Computed values

[DFT (PBEsol)] Y2Pt2In in P4/mbm, #127: average volume per atom = 21 Å3/atom
[EAM (force field)] WMo9 in P4/mmm: average volume per atom = 16 Å3/atom